{"formula": "Si(100)-(2×1):H with one H per dimer atom", "case": "reaction Si-H* + RuCpEt(CO)2 → Si-Et* + RuH(C5H5)(CO)2 (RuCpEt(CO)2 = dicarbonyl(cyclopentadienyl)(ethyl)ruthenium), simulation cell cross-section 1.18 nm²", "xc": "HSE06-D3(BJ)//r2SCAN+rVV10", "remark": "r2SCAN+rVV10 missed its lab check on barriers; a lower path may exist", "activation barrier (from the adsorbed state) [eV]": 2.17, "transition-state energy (relative to the separated reactants) [eV]": 1.54}
{"formula": "Ru", "sg": "P6₃/mmc", "case": "pair of Ti atoms, each substituting for Ru,, cell with 96 lattice sites, actual separation 2.81 Å, nominal site separation 2.65 Å, 4 mutual host neighbours", "xc": "PBEsol on rescaled r2SCAN geometries", "remark": "the same calculation in r2SCAN missed its lab check on indium's pairs in Cu and Ag", "binding energy (positive if they attract) [eV]": -0.255}